First-principles data

Task: estimate the r²SCAN result for trigonal MgZnSeS (P3m1).
Answer: slope of E$_{g}$ versus pressure 69.0 meV/GPa, calculated dE_g/d ln V -4.26 eV, calculated hydrostatic deformation potential of the lowest direct gap (dE/d ln V) -4.26 eV and bulk modulus B 61.7 GPa

Task: estimate the r²SCAN result for monoclinic La$_{2}$AgSn$_{2}$ (C2/m).
Answer: mean Bader effective charge Q$_{B}$ of La 1.35 e, mean Bader effective charge Q$_{B}$ of Ag -0.65 e and mean Bader effective charge Q$_{B}$ of Sn -1.03 e

Task: estimate the r²SCAN result for tetragonal U$_{2}$Co$_{2}$In (P4/mbm) (remark: metallic, and in good metals electrons carry most of the heat).
Answer: Pugh's ductility index (B/G) 4.00, longitudinal elastic wave velocity (v$_{l}$) 3.08 km/s, speed of sound (transverse waves) 1.34 km/s, mean acoustic wave velocity 1.51 km/s, Debye temperature T$_{D}$ 169 K and glass limit of κ$_{lat}$ 0.45 W/m-K

Q: What does r²SCAN give for BaNiCuAl5 (Imm2)?
A: The per-atom electron population of the occupied Al(3p) states is 2.4 and the centre of gravity of the occupied Al 3p states with respect to the Fermi energy is -3.26 eV.

Task: estimate the r²SCAN result for orthorhombic Ca$_{2}$RuPdSn$_{4}$ (Amm2).
Answer: colour parameter L* 74, colour parameter a* -2, b* coordinate in CIELAB colour space -1 and C*$_{ab}$ 2

Task: estimate the r²SCAN+rVV10 result for rhombohedral Pb$_{2}$AsI (R$\bar{3}$m).
Answer: ratio of absorption cross-section to particle volume for a small sphere suspended in water at wavelengths of 400 to 700 nm 5.7 μm²/μm³ and ratio of absorption cross-section to particle volume for a small sphere suspended in water at wavelengths of 700 to 1350 nm 1.3 μm²/μm³

Task: estimate the HSE06 result for monoclinic LiAc$_{2}$NbO$_{6}$ (P2$_{1}$/c).
Answer: calculated energy band gap 5.06 eV

Task: estimate the r²SCAN result for O12Rb2Te3U (R-3m).
Answer: unsigned on-site spin magnetic moment (U, w/ SOC) 0.87 Bohr magnetons